Calculated properties

## reaction HCl* → Cl* + H* on Si-terminated PtSi(011) (axes b < a < c) precovered with 6.3 Cl per nm², 1.58 nm² cell
rev-vdW-DF2 results
remark: the surface itself rearranges
TS Cl···H distance (bond cleavage): 1.74 Å
imaginary frequency of the transition state (magnitude, rigid slab): 409 cm⁻¹
net Bader charge on the adsorbate in the activated complex: -0.21 e
zero-point vibrational energy correction to the forward reaction barrier: -0.07 eV